Computed values

the reactant complex (RC) for the ligand-exchange reaction TiH<sub>2</sub>Br<sub>2</sub> + BH<sub>3</sub> → TiH<sub>3</sub>Br + BH<sub>2</sub>Br in the gas phase (spin singlet) was studied in ωB97X-D3(BJ), where its Mayer bond order (MBO) of the additional H–B bond linking the reactants equals 0.69 and its sum of Hirshfeld charges on the atoms of the first reactant equals 0.08 e.